Simulation summary

1. InTaO4 (indium tantalum oxide) (C2/m, monoclinic): HSEsol theoretical band-gap energy 5.09 eV
2. LaAuS2 (lanthanum gold sulfide) (Pbcm, orthorhombic), Y at the La position, substituted fraction x = 1/8: HSE06 substitutional energy 0.61 eV
3. Hf2TiTe6 (hafnium titanium telluride) (P-3m1, trigonal): rev-vdW-DF2 DOS within ~0.4 eV of EF 0.366 states/eV per atom
4. MgSnSb2 (I-42d), (110) surface, 9.2 Å film: vdW-DF3-opt1 electron affinity (EA) 4.54 eV
5. HgIn2PbCl4 (mercury indium lead chloride) (C2/m, monoclinic), Sn at the In position, substituted fraction x = 1/6: r2SCAN unit cell dimension a 13.63 Å, unit-cell parameter b 4.220 Å, cell parameter along the c axis 9.091 Å, average nearest-neighbor distance at the 8-coordinate dopant site 3.211 Å, volumetric strain based on volume per atom -0.838 %
6. Sb6SeTe8, neutral Te vacancy (site 2 of 4) in a sheet, 30-atom cell: HSE06 theoretical maximum gap around the Fermi energy 0.950 eV, theoretical HOMO-LUMO gap 0.950 eV
7. SrCaCr2O8 (I-4m2), (100) surface, 3.7 Å film: r2SCAN+rVV10 ionization potential 7.40 eV
8. MgAg2Cu intermetallic (I4/mmm, tetragonal), (100) facet, 6.0 Å thin film: r2SCAN+D3(BJ) vacuum work function 4.15 eV
9. La3Pd2Ag intermetallic (R-3c, rhombohedral), (11-20) facet, 3.8 Å thin film: vdW-DF2 (remark: doubtful: it includes the strain energy of another functional's geometry) surface energy per unit area 0.82 J/m^2
10. TaSi3C4 (P3m1, trigonal), Mo at the Si position (site 2 of 3), substituted fraction x = 1/12: r2SCAN (remark: doubtful: it includes the strain energy of another functional's geometry) substitutional energy 2.30 eV
11. ZrPtIn5 (P4/mmm), Al substituting for In (11-fold site), 1 in 20: r2SCAN substitutional energy -0.25 eV
12. Hg3S2Se (Cc), (010) surface, 6.3 Å film: r2SCAN surface energy per unit area 0.25 J/m^2
13. Mg2Zn5S7 (magnesium zinc sulfide) (R3m, rhombohedral), Ag at the Mg position (site 2 of 2), substituted fraction x = 1/6: r2SCAN theoretical maximum gap around the Fermi energy 2.715 eV, theoretical HOMO-LUMO gap 0.000 eV
14. BaMg3La2 intermetallic (P4/mmm, tetragonal), (101) facet, 11.4 Å thin film: BEEF-vdW (remark: doubtful: it includes the strain energy of another functional's geometry) surface energy per unit area 0.80 J/m^2
15. L10 CoPt (P4/mmm): RPA@PBEsol (remark: doubtful: it includes the strain energy of another functional's geometry) mixing energy relative to Co and Pt in the Fm-3m structure -152.5 meV atom⁻¹
16. CaPbO3 (Pnma), (100) surface, 11.8 Å film: PBEsol electron affinity (EA) 5.57 eV